DFT results

r2SCAN+U run on CaV3O4 in Pmma, No. 51 finished: formation energy = -2.4 eV atom⁻¹
r2SCAN+rVV10 run on Pd2Ta5Mo2N6 in R3m, No. 160 finished: formation energy = -0.8 eV atom⁻¹